| Crystal | Symmetry | Case | Functional | Remark | Theoretical E_g^dir [eV] |
|---|---|---|---|---|---|
| orthorhombic ordered Sc0.25In0.375Al0.375N | Cmm2 | - | DFT (LDA) | - | 1.878 |
| trigonal GaIn5N6 | P31m | uniaxially strained by +2% along [1-100] | PBE+D3 | doubtful: the gap is so narrow that the bands may be crossed or inverted | 0.067 |